Task: estimate the hybrid DFT (HSE06) result for a missing Si atom near the interface of SiO2 on the polar faces of 4H-SiC (0.7 Å into the 4H-SiC from interface 1, the Si face, (0001), of 4H-SiC against SiO2, at a site bonded to 3 C + 1 O) (remark: one site in one model; a metastable level; the defect moves or rebonds away from this site; includes a wider rearrangement of the stack; not converged with the cell's size; this method missed its lab check).
Answer: +1/-2 trap level above the valence band edge of 4H-SiC 2.27 eV